Computed values

DFT (PBEsol) predicts that the (0001) surface of SnSb3 (space group R-3m) (11.0 Å film) has a work function of 4.54 eV. HSE06 hybrid DFT gives GaNi2CoY4 (space group Pmm2) (remark: doubtful: it includes the strain energy of another functional's geometry) an E_mix (ref. Y4Co3Ga and Y4Ni3Ga, both Pmm2) of 71.50 meV/atom. DFT (PBEsol) gives the AlCu3Ni(11-20) surface (space group R3m) (9.1-Å-thick slab) a magnetization M of 0.04 μB/atom. HSE06 hybrid DFT predicts that a neutral Ge-site vacancy (site 1 of 3) in Ir5Ge7 (space group I4mm) (supercell of 36 atoms) has a density of states within about 0.4 eV of the Fermi energy of 0.261 states/eV per atom. r2SCAN meta-GGA predicts that a neutral As-on-Al antisite defect (site 3 of 6) in Al6GaPAs6 (space group R3m) (42-atom simulation cell, with respect to the elemental phases) has a defect formation enthalpy ΔHf of 2.74 eV. HISS predicts that LaSc5Al4 (space group P4/mmm) has a density of states within about 0.2 eV of the Fermi energy of 0.390 states/eV per atom. r2SCAN meta-GGA predicts that the InPt6Mg5(001) surface (space group Immm) (6.3-Å-thick slab) has a density of states within about 0.2 eV of the Fermi energy of 0.366 states/eV per atom. r2SCAN+SOC gives the GaAu3Mg4(110) surface (space group P4/mmm) (4.6-Å-thick slab) a calculated band gap Eg of 0.00 eV. HSE06 hybrid DFT predicts that the (010) surface of TiNb2Mo3 (space group Amm2) (4.6 Å film) has a density of states within about 0.2 eV of the Fermi energy of 0.951 states/eV per atom. DFT (PBEsol) gives AuNb8 (space group I4/mmm) a bulk modulus B of 190 GPa. HSEsol predicts that the (11-20) surface of MgCd2STe2 (space group P3m1) (8.8 Å film) has an E_vac − E_VBM of 6.19 eV. HSE06 hybrid DFT predicts that Cl at the S position in a sheet of Ta2S (1 out of 8) has an energy of substitution of 0.76 eV. optB88-vdW gives AuW3 (space group Pm-3n) (remark: doubtful: it includes the strain energy of another functional's geometry) a formation energy of 0.33 eV/atom. BEEF-vdW predicts that PtSe (space group Fm-3m) has a density of states within about 0.4 eV of the Fermi energy of 0.546 states/eV per atom, a VRH shear modulus G of 30.50 GPa, a Young's modulus (Voigt–Reuss–Hill average) of 84.14 GPa, a C11 of 231.2 GPa, a C12 of 58.69 GPa and a C44 of 12.50 GPa. DFT (PBEsol) predicts that Ba3In2Ge4 (space group C2/m) has a density of states within about 0.4 eV of the Fermi energy of 0.244 states/eV per atom. BEEF-vdW gives a neutral Mg-site vacancy (next to 4 Mg and 12 Zn) in Zn8AgMg3 (space group P3m1) (36-atom simulation cell, with respect to the elemental phases) a defect formation enthalpy ΔHf of 0.92 eV. HISS gives a neutral Se-on-Te antisite defect (3-fold site) in a sheet of Te2Se (supercell of 48 atoms) a calculated largest eigenvalue gap in the neighborhood of the Fermi level of 1.242 eV and a calculated highest occupied to lowest unoccupied eigenvalue gap of 1.242 eV. DFT (PBEsol) predicts that the NiNb4P(101) surface (space group P4/mcc) (7.7-Å-thick slab) has a density of states within about 0.2 eV of the Fermi energy of 1.024 states/eV per atom. DFT (PBEsol) gives InGa4P2As3 (space group I-4m2) a formation energy of -0.30 eV/atom. HSE06 hybrid DFT predicts that Cd at the Hg position (next to 2 Se and 2 Te) in Zn4Hg2SeTe5 (space group Cm) (1 out of 6) (remark: doubtful: it includes the strain energy of another functional's geometry) has an energy of substitution of -0.75 eV. PET-OMat-S (machine-learned potential) gives the FeMnAs(110) surface (space group F-43m) (3.8-Å-thick slab) a surface energy per unit area of 1.52 J m-2. DFT (PBEsol) predicts that Ga5N2As2Sb (space group R3m) (remark: without LO-TO splitting) has a top zone-centre optical mode of 601 cm-1. DFT-LDA gives the copper indium disulfide(010) surface (space group Pna2_1) (15.5-Å-thick slab) an E_vac − E_VBM of 5.35 eV. When CuInS2 (I-42d) is measured, the ionisation energy is 5.05 eV. r2SCAN meta-GGA gives BiGaNi5 (space group P4/mmm) a cell length a of 3.608 Å and a unit-cell parameter c of 7.226 Å. DFT (PBEsol) predicts that MgAg2SiTe2S2 (space group C2) has a bulk modulus B of 52 GPa. SCAN+rVV10 predicts that Mg2CdO3 (space group Cmc2_1) (remark: doubtful) has a directionally averaged hole effective mass (harmonic mean) of 1.274 m₀. MS1 gives Fe substituting for Ni in IrRhNi2Al4 (space group P4/mmm) (1 in 8) a density of states within about 0.4 eV of the Fermi energy of 0.365 states/eV per atom, a spin polarization near EF of 4.56 %, a cell spin magnetic moment of 1.022 μB and a highest spin moment of any atom of 0.957 μB. HSE06 hybrid DFT predicts that a neutral O-site vacancy (site 1 of 3) in CuBa4NaC2O10 (space group I-42m) (36-atom simulation cell, with respect to the elemental phases) has a defect formation enthalpy ΔHf of 4.94 eV. r2SCAN meta-GGA gives Fe substituting for Cu in TiCoNiCu (space group Pmmm) (1 in 8) a density of states within about 0.4 eV of the Fermi energy of 0.352 states/eV per atom, a spin polarization near EF of -48.34 %, a cell spin magnetic moment of 2.197 μB and a highest spin moment of any atom of 2.353 μB. DFT (PBEsol) gives a neutral Bi-site vacancy in Bi4Ba3O12 (space group Im-3) (38-atom simulation cell, with respect to the elemental phases) a defect formation enthalpy ΔHf of 6.80 eV. DFT (PBEsol) gives the (11-20) surface of In5N3P2 (space group R3m) (7.5 Å film) a calculated smallest direct gap of 0.586 eV. MACE-MPA-0 (machine-learned potential) gives neutral interstitial La in Al4Au3La2Ge (space group P-4m2) (30-atom simulation cell, with respect to the elemental phases) a defect formation enthalpy ΔHf of 3.25 eV.